Computed values

According to r2SCAN on HSE06 geometries, N on O's site in ZrSiO4 [I41/amd] (charge +2, spin 1/2, about C1 symmetry, nucleus: O with 1 Si at 1.60 Å and 2 Zr at 2.16 to 2.32 Å, 2.8 Å from the atom with the most spin) (remark: a lower, rearranged state exists; in a test radical the isotropic part was over 25% off the all-electron value) has an isotropic ¹⁷O hyperfine coupling a of -4.99 MHz and an axial ¹⁷O hyperfine coupling b (A∥ = a + 2b) of -5.56 MHz.
According to PBEsol, the band of the antisymmetric N-C stretch of CH3 bonded to N (3 modes per cell) at the reacting site after the step La-O-H* + Hf(NMe2)4 → La-O-Hf(NMe2)3* + HNMe2 (earlier: LaCp3 binds at O-H and loses Cp as CpH, then H2O replaces the grafted group's Cp with OH, releasing CpH (twice)) on Q³ α-cristobalite SiO$_2$(101) surface (4.9 SiOH nm⁻²) (1.6 nm² cell) (remark: another conformer than in r2SCAN+rVV10; other bonds also changed, which the equation doesn't show; the product may have lower forms) has a mean length of the stretching bonds of 1.449 Å.
At the r2SCAN+rVV10 level, the reaction Si-CH3 + HBr → Si-Br + CH4 of one molecule with one Si-CH3 bond in organosilicate glass (SiCOH) with one methyl group to each Si (modelled as Si22C22O33H66) (at one 1.85 Å bond picked for a low transition state, with the attacked Si bonded to 2 O and 2 C, and the leaving C to 3 H and 1 Si at angles of 111°, 111° and 113° to the bond, with the molecule beside it, before it reacts) (remark: the glass is a bond-switching model) shows a distance from the attacked Si to the leaving C of 1.85 Å, a distance from the attacked Si to the molecule's Br of 4.23 Å, a distance from the molecule's Br to the transferred H of 1.43 Å and a distance from the leaving C to the transferred H of 3.12 Å.
At the r2SCAN+rVV10 level, a Cl atom (bonded to Si, and to Hf of the surface) of intact adsorbed SiMe3Cl on fluorinated m-HfO$_2$(001) with 7.6 bridging F/nm² (coverage 0.95 per nm²) (remark: one of several forms of this termination; the surface is metastable, as it has a lower form; at best metastable, as a reacted form is lower) shows a bond length Cl-Si of 2.14 Å, a bond length Cl-Hf (to the surface) of 2.81 Å and a height above the adsorbate-free surface's top heavy atom of 1.5 Å.
According to r2SCAN with HSE06 band edges + a polaron self-interaction correction, calcium incorporated on the hafnium sublattice in hafnium zirconate [#4] (an ordered alloy) (remark: a charge may not be stable; the host's gap may be too narrow; the carriers probably lie mostly on the host's atoms) has a transition level above valence band (-1/-2) of 1.08 eV and a transition level below conduction band (-1/-2) of 4.63 eV.
At the RPBE//rev-vdW-DF2 level, the reaction MoOCl3* → MoCl3* + O* on Mo(110) precovered with 3.6 C2H5 per nm² (1.12 nm² cell) (remark: it may split as it lands; the layer rearranges into a higher form than its reference, and a lower one may exist; only an estimate, as no saddle converged) shows an activation barrier from the adsorbed reactant of 0.43 eV.
According to ωB97M-V/C-PCM//B3LYP-D4, aqueous-phase H$_3$PO$_4$ attack cleaving the B–O linkage of a B(OH)F-OSi(OH)$_3$ cluster representing borosilicate glass (3 further explicit waters, etchant at 1 mol/L, associative path) (remark: this method missed its lab check) has a Gibbs energy of the reactant complex relative to the separated reactants (25 °C) of 7.4 kJ/mol and a Gibbs energy of the second intermediate relative to the separated reactants (adduct, 25 °C) of 22.3 kJ/mol.
According to r²SCAN, palladium incorporated on the cadmium sublattice in sphalerite-type cadmium(II) telluride (net spin 3 μB at charge +1 and 2 μB at charge 0) (remark: such values missed their lab check) has an emission width at 0 K (electron capture at charge +1) of 0.10 eV.